Computed values

Formula, Symmetry, Functional, Result
CaAs₂O₆, P3̄1m, hybrid DFT (HSE06), calculated least direct gap 5.97 eV
Sr₂ThGe₄O₁₂, P4/nbm, hybrid DFT (HSE06), calculated least direct gap 5.23 eV; calculated band gap with spin-orbit coupling 5.23 eV
ordered In₀.₅Al₀.₅Sb, I4̄2d, HSE06+D3, calculated least direct gap 1.60 eV; calculated band gap with spin-orbit coupling 1.34 eV; density 5.23 g/cm³; energy above competing phases -1 meV/atom
AlVSiO₅, Pnma, hybrid DFT (HSE06), calculated least direct gap 3.36 eV; density 3.46 g/cm³; energy above competing phases 17 meV/atom